First-principles data

Compound, System, Method, Remark, Result
SiH2CH3 adsorbed on the Si-terminated NbSi2(10-12) surface pre-covered by 5.2 I nm⁻², in-plane cell area 1.53 nm², rev-vdW-DF2, "the layer rearranges into a higher form than its reference, and a lower one may exist", "shortest Si_ads–Si_surf distance 2.44 Å; d_min(Si–Nb), adsorbate Si to surface Nb 2.63 Å; d_min(H–Nb), adsorbate H to surface Nb 1.87 Å; length of the C–H bond in the adsorbed state 1.10 Å; length of the C–Si bond in the adsorbed state 1.88 Å; length of the Si–H bond in the adsorbed state 1.74 Å"
SiF2 on Si-terminated ZrSi2(021) (cell axes c < a < b), -, rev-vdW-DF2, -, "shortest Si_ads–Si_surf distance 2.40 Å; d_min(Si–Zr), adsorbate Si to surface Zr 3.34 Å; length of the F–Si bond in the adsorbed state 1.62 Å"
SiH2I on Si-terminated tetragonal MoSi2(112) with 8.1 preadsorbed Cl atoms per nm², in-plane cell area 1.24 nm², rev-vdW-DF2, the surface itself rearranges; the layer rearranges into a lower form than its reference; the layer has a lower arrangement that the search missed; may include a further rebuilding of the surface, shortest Si_ads–Si_surf distance 2.41 Å; longest Si-H bond length in the adsorbate 1.49 Å; length of the Si–I bond in the adsorbed state 2.47 Å
SiI3 adsorbed on Ni-terminated δ-Ni2Si(100) (axes b < a < c) precovered with 13.4 Si per nm², 1.05 nm² cell, rev-vdW-DF2, the surface itself rearranges, shortest Si_ads–Si_surf distance 2.35 Å; longest I-Si bond length in the adsorbate 2.52 Å
SiH2I on the Ni/Si-terminated (111) surface of NiSi at an initial I coverage of 5.2 atoms nm⁻², in-plane cell area 1.16 nm², rev-vdW-DF2, an adsorbed state may be short-lived, shortest Si_ads–Si_surf distance 2.39 Å; length of the Si–H bond in the adsorbed state 1.49 Å; length of the Si–I bond in the adsorbed state 2.49 Å
"SiH3SiH2SiH2 adsorbed on the CH3-precovered, Si-terminated C54-TiSi2(111) surface (10.3 CH3/nm²)", in-plane cell area 1.36 nm², rev-vdW-DF2, "the surface itself rearranges; the layer rearranges into a higher form than its reference, and a lower one may exist; the layer has a lower arrangement that the search missed; may include a further rebuilding of the surface", shortest Si_ads–Si_surf distance 2.46 Å; longest Si-H bond length in the adsorbate 1.51 Å; longest intra-adsorbate Si-Si bond length 2.37 Å